{"formula": "HgLaSiZn2", "sg": "I4mm, no. 107", "xc": "HISS", "calculated Eg [eV]": 0.00}